Calculated properties

compound, case, method, remark, result
"Ge(110), with one F on each top Ge atom", "etch step (*Ge)(*GeF)GeF2 + Cl(g) → (*Ge)GeClF2 + *GeF• (Cl• breaking the Ge-Ge chain bond; once the site has reacted with 1 F2), 1.36 nm² cell", r²SCAN+rVV10, without the halogen atom's spin-orbit coupling, "ΔE_ZPE for the reaction, from isolated reactants to product 0.03 eV"
amorphous phase of SrTiO₃, "reaction Ti-O + HF → Ti-F + H-O of one molecule with one Ti-O bond, for one 1.8 Å Ti–O bond chosen for a low-energy transition state, attacked Ti bonded to 5 O, leaving O bonded to 1 Ti and 3 Sr at 100°, 100° and 106° to that bond", r²SCAN+rVV10, a learned potential made the glass; other bonds change too; the molecule falls apart with no barrier; the attacked bond doesn't fully break, zero-point contribution to the energy of reaction (referenced to the isolated molecule and pristine glass) 0.09 eV
bare InP(111)A-(2×2), "reaction GaCl3(g) → GaCl2* + Cl* (dissociative adsorption; GaCl2 goes to the P atom and Cl to the In atom) at two bonded surface atoms (bare In and bare P), lateral cell area of 1.80 nm²", r²SCAN+rVV10, other bonds change too, change in zero-point energy from the separated reactants to the product 0.02 eV
"a-SiO₂ surface, OH coverage 4.1 nm⁻²", "reaction O-H* + O-AlBr2* → (O)2AlBr* + HBr (later ligand exchange; following O-H* + AlBr3 → O-AlBr2* + HBr; the grafted Al is bonded to one O and one OH of the surface), lateral cell area of 1.45 nm²", r²SCAN+rVV10, one patch of a glass that a learned potential made; other bonds change too, zero-point energy correction to the reaction energy to the separated products -0.15 eV
amorphous phase of La₂Si₂O₇, "reaction Si-O + HF → Si-F + H-O of one molecule with one Si-O bond, one scissile bond (1.61 Å, chosen for a low TS), attacked Si center bound to 4 O, leaving-group O to 1 Si and 2 La at 121° and 125° to the scissile bond", r²SCAN+rVV10, a learned potential made the glass; other bonds change too; the attacked bond doesn't fully break, zero-point contribution to the energy of reaction (referenced to the isolated molecule and pristine glass) 0.11 eV
"hydroxylated anatase TiO2(001), with 4.7 terminal OH per nm²", "reaction O-H* + Ti(NEt2)4 → O-Ti(NEt2)3* + HNEt2 (first ligand exchange), 1.28 nm² cell", r²SCAN+rVV10, -, "ZPE correction to the reaction energy, separated reactants → separated products 0.04 eV"
clean InN(000-1)-(2×2) with In adatoms, "reaction H2O(g) → OH* + H* (dissociative adsorption; OH goes to the In adatom and H to the N rest atom) at an adatom and the nearest rest atom (bare In and bare N), lateral cell area of 1.30 nm²", r²SCAN+rVV10, -, change in zero-point energy from the separated reactants to the product 0.08 eV
amorphous HfSiO4, "reaction Si-O + HCl → Si-Cl + H-O of one molecule with one Si-O bond, at one 1.6 Å bond picked for a low product, with the attacked Si bonded to 4 O, and the leaving O to 2 Si at an angle of 130° to the bond", r²SCAN+rVV10, a learned potential made the glass; the molecule splits at another bond first; the attacked bond doesn't fully break, zero-point contribution to the energy of reaction (referenced to the isolated molecule and pristine glass) 0.15 eV